DFT results

Calculations on V3FeSi4 [R3] (fixed Mn3FeSi4 cell) with GGA-PBE yield a density of states within about 0.2 eV of the Fermi level of 0.611 states/eV per atom. Calculations on TiSnS4 [P-6m2] with optB88-vdW yield a density of states within about 0.2 eV of the Fermi level of 0.527 states/eV per atom.